DFT results

clean (110) facet of W, reaction Ru(EtCp)2 → C14H17Ru* + H* (by C-H scission; Ru(EtCp)2 = bis(ethylcyclopentadienyl)ruthenium) at a full inhibitor layer of trimethoxy(propyl)silane (bound by Si(nPr)(OMe)3 → SiC5H13O2* + CH2O* + ½ H2; 2.0 per nm²), less one molecule per cell,, 1.48 nm² periodic slab model | rev-vdW-DF2//r2SCAN+rVV10 (remark: not checked against measurements; the reference layer relaxed to a lower form) | transition-state level, with the zero of energy at the separated reactants: -1.24 eV | activation barrier relative to the adsorbed state: 0.30 eV | ΔE‡ shift of the TS level by the inhibitor (inhibited − uninhibited, best site on each): 2.22 eV | energy change of reaction from isolated reactants to adsorbed products: -2.19 eV
clean (111) facet of Cu, reaction [C6H13S]* + HfCl4 → Cl* + [C6H13S]HfCl3 at a full inhibitor layer of hexanethiol (bound by HexSH → C6H13S* + ½ H2; 6.1 per nm²), 1.48 nm² periodic slab model | r2SCAN+rVV10 (remark: not checked against measurements; from a constrained structure, not a true saddle) | transition-state level, with the zero of energy at the separated reactants: 2.97 eV | activation barrier relative to the adsorbed state: 3.27 eV
amorphous SiO2 with 4.1×10¹⁴ OH/cm², reaction O-H* + AlMe3 → O-AlMe2* + CH4 (AlMe3 = trimethylaluminium) at a full inhibitor layer of bis(dimethylamino)dimethylsilane (bound by SiMe2(NMe2)2 + H* → SiC4H12N* + C2H7N; 2.1 per nm²), 1.45 nm² periodic slab model | HSE06-D3(BJ)//r2SCAN+rVV10 (remark: not checked against measurements; one patch of a glass that a learned potential made; the slab has a lower form) | transition-state level, with the zero of energy at the separated reactants: 0.09 eV | activation barrier relative to the adsorbed state: 1.30 eV | ΔE‡ shift of the TS level by the inhibitor (inhibited − uninhibited, best site on each): 0.97 eV | energy change of reaction from isolated reactants to adsorbed products: -1.54 eV | energy of the separated products relative to the separated reactants: -1.67 eV
amorphous Al2O3 with 7.2 OH per nm², reaction O-[C4H12NSi]* + MoOCl4 → O-MoCl4(O[C4H12NSi])* at a full inhibitor layer of bis(dimethylamino)dimethylsilane (bound by SiMe2(NMe2)2 + H* → SiC4H12N* + C2H7N; 1.8 per nm²), 1.11 nm² cell | r2SCAN+rVV10 (remark: not checked against measurements; from a constrained structure, not a true saddle; one patch of a glass that a learned potential made; the slab has a lower form) | transition-state level, with the zero of energy at the separated reactants: 0.76 eV | activation barrier relative to the adsorbed state: 1.50 eV
clean TiN(100) surface, reaction [C4H12NSi]* + Mo(NtBu)2(NMe2)2 → NMe2* + [C4H12NSi]Mo(NtBu)2(NMe2)* (Mo(NtBu)2(NMe2)2 = bis(tert-butylimido)bis(dimethylamido)molybdenum) at a full inhibitor layer of bis(dimethylamino)dimethylsilane (bound by SiMe2(NMe2)2 → SiC4H12N* + C2H6N*; 1.1 per nm²), 1.78 nm² periodic slab model | optB88-vdW//r2SCAN+rVV10 (remark: not checked against measurements; its electronic state is in doubt) | transition-state level, with the zero of energy at the separated reactants: 1.78 eV | activation barrier relative to the adsorbed state: 2.85 eV
amorphous Si3N4 surface with 4.3 NH2 nm⁻² and 4.3 NH nm⁻², reaction N-H* + Ru(tmm)(CO)3 → N-Ru(CO)3(tmm·H)* (Ru(tmm)(CO)3 = tricarbonyl(trimethylenemethane)ruthenium) at a full inhibitor layer of butanal (bound by butanal → C4H8O*; 0.9 per nm²), 1.16 nm² periodic slab model | optB88-vdW//r2SCAN+rVV10 (remark: not checked against measurements; from a constrained structure, not a true saddle; its edge-sharing tetrahedra may be unusually reactive; one patch of a glass that a learned potential made; the slab has a lower form; the true top may be higher) | transition-state level, with the zero of energy at the separated reactants: 0.01 eV | activation barrier relative to the adsorbed state: 0.92 eV | ΔE‡ shift of the TS level by the inhibitor (inhibited − uninhibited, best site on each): -0.12 eV
clean (110) facet of Mo, reaction [CH3S]* + Mo(CO)6 → [CH3S]Mo(CO)5* + CO at a full inhibitor layer of methanethiol (bound by MeSH → CH3S* + ½ H2; 7.8 per nm²), less one molecule per cell,, 1.54 nm² periodic slab model | rev-vdW-DF2//r2SCAN+rVV10 (remark: not checked against measurements; the top may be a constrained point on the way into the layer) | transition-state level, with the zero of energy at the separated reactants: 0.80 eV
clean (0001) facet of Ru, reaction Hf(OtBu)4 → C16H35HfO4* + H* (by C-H scission; Hf(OtBu)4 = tetrakis(tert-butoxo)hafnium) at a full inhibitor layer of bis(dimethylamino)dimethylsilane (bound by SiMe2(NMe2)2 → SiC6H17N2* + ½ H2; 1.9 per nm²), less one molecule per cell,, 1.57 nm² periodic slab model | r2SCAN+rVV10 (remark: not checked against measurements) | transition-state level, with the zero of energy at the separated reactants: -0.63 eV | activation barrier relative to the adsorbed state: 0.80 eV | ΔE‡ shift of the TS level by the inhibitor (inhibited − uninhibited, best site on each): 1.68 eV | energy change of reaction from isolated reactants to adsorbed products: -1.44 eV